Computed values

| crystal | case | method | remark | transition-state energy relative to the separated reactants [eV] | barrier height measured from the adsorbed state [eV] | change in transition-state energy on inhibition, inhibited minus uninhibited, most favourable site on each surface [eV] | reaction energy to the adsorbed products, relative to the separated reactants [eV] | overall energy change of reaction from isolated reactants to isolated products [eV] |
|---|---|---|---|---|---|---|---|---|
| amorphous HfO2 with 6.7 OH per nm² | reaction O-H* + HfCp(OMe)3 → O-Hf(C5H5)(OMe)2* + MeOH (HfCp(OMe)3 = (cyclopentadienyl)trimethoxohafnium) at a full inhibitor layer of butanethiol (bound by BuSH + OH* → C4H9S* + H2O; 3.3 per nm²), less one molecule per cell,, 1.19 nm² cell | ωB97M-V//r2SCAN+rVV10 | not checked against measurements; one patch of a glass that a learned potential made | -0.99 | 0.74 | 1.06 | -1.38 | -0.80 |